First-principles data

Compound & Symmetry & Case & Method & Migration barrier [eV] \\
\hline
RuZnO$_{4}$ & P2/c & Zn vacancy hopping, ion charge: 2, path: the easiest & r2SCAN on a learned potential's paths & 1.26 \\